{"formula": "YMn2PN", "sg": "Cmcm", "case": "(100) surface, 3.6 Å film", "xc": "DFT-r2SCAN", "average nearest-neighbor distance ⟨d_NN⟩ [Å]": 2.124, "distance between the top and bottom atomic planes of the slab [Å]": 2.587, "minimum distance between any two atoms [Å]": 1.988}